DFT results

o-HfO$_{2}$ (Pca2$_{1}$, no. 29), complex formed by Al at the Hf position and Al at the Hf position, charge -1, spin 1/2, about C1 symmetry, nucleus: O with 1 Al at 2.03 Å, 2 Hf at 2.05 to 2.16 Å and 1 O at 2.23 Å, 2.23 Å from the atom with the most spin
functional: DFT-HSE06
remark: this charge is never the stable one; the electron may be partly the host's own
¹⁷O A$_{iso}$: -62.4 MHz
¹⁷O dipolar hyperfine coupling T (A∥ = a$_{iso}$ + 2T): -39.1 MHz
¹⁷O NQCC: -2.62 MHz
EFG asymmetry parameter η: 0.49
spin-up minus spin-down electron count in the atom's Voronoi cell: 0.233 electrons
spin-up minus spin-down s occupation in the atom's PAW sphere: 0.009 electrons

corundum (Al$_{2}$O$_{3}$), complex formed by Ga at the Al position and N at the O position, charge 0, spin 1/2, about C1 symmetry, nucleus: O with 4 Al at 1.87 to 2.02 Å, 2.66 Å from the atom with the most spin
functional: DD-PBE0 on HSE06 geometries
¹⁷O A$_{iso}$: -16.4 MHz
¹⁷O dipolar hyperfine coupling T (A∥ = a$_{iso}$ + 2T): -7.06 MHz
¹⁷O NQCC: 2.41 MHz
spin-up minus spin-down electron count in the atom's Voronoi cell: 0.040 electrons

ordered Hf$_{0.5}$Zr$_{0.5}$O$_{2}$ (Pc, no. 7), complex formed by Ta at the Hf position and an O vacancy defect, polar orthorhombic phase, Hf and Zr in alternate (001) planes, charge 0, spin 1/2, on the O site with 2 Hf and 2 Zr at a mean 2.19 Å, about C1 symmetry, nucleus: O with 1 Hf at 2.14 Å, 2 Zr at 2.15 to 2.21 Å and 1 Ta at 2.18 Å, 2.18 Å from the atom with the most spin
functional: r²SCAN on HSE06 geometries
remark: in a test radical the isotropic part was over 25% off the all-electron value
¹⁷O A$_{iso}$: -2.44 MHz
¹⁷O dipolar hyperfine coupling T (A∥ = a$_{iso}$ + 2T): -2.65 MHz

monoclinic ZrO$_{2}$ (P2$_{1}$/c, no. 14), Ag at the Zr position, charge +2, spin 1/2, about C1 symmetry, nucleus: O with 1 Ag at 2.10 Å and 3 Zr at 2.24 to 2.57 Å, 2.57 Å from the atom with the most spin
functional: PBEsol on HSE06 geometries
remark: a lower, rearranged state exists
¹⁷O A$_{iso}$: -8.30 MHz
¹⁷O dipolar hyperfine coupling T (A∥ = a$_{iso}$ + 2T): -11.8 MHz
¹⁷O NQCC: -7.08 MHz
spin-up minus spin-down electron count in the atom's Voronoi cell: 0.081 electrons

β-Ga$_{2}$O$_{3}$ (C2/m, no. 12), complex formed by Fe at the Ga position and Mg at the Ga position, charge +1, spin 3/2, on the Ga site with 6 O at a mean 2.00 Å and the Ga site with 6 O at a mean 2.00 Å, about C1 symmetry, nucleus: O with 1 Fe at 1.83 Å and 2 Ga at 1.91 to 2.05 Å, 1.83 Å from the atom with the most spin
functional: DD-PBE0 on HSE06 geometries
remark: the ground state is unsure
¹⁷O A$_{iso}$: -7.32 MHz
¹⁷O dipolar hyperfine coupling T (A∥ = a$_{iso}$ + 2T): 7.07 MHz
¹⁷O NQCC: -6.67 MHz
spin-up minus spin-down electron count in the atom's Voronoi cell: 0.032 electrons

zircon-type HfSiO$_{4}$, complex formed by B at the Si position and an O vacancy defect, charge +2, spin 1/2, about Cs symmetry, nucleus: O with 1 Si at 1.63 Å and 2 Hf at 2.09 to 2.40 Å, 2.57 Å from the atom with the most spin, mean of 2 alike
functional: r²SCAN on HSE06 geometries
remark: in a test radical the isotropic part was over 25% off the all-electron value
¹⁷O A$_{iso}$: -15.2 MHz
¹⁷O dipolar hyperfine coupling T (A∥ = a$_{iso}$ + 2T): -13.8 MHz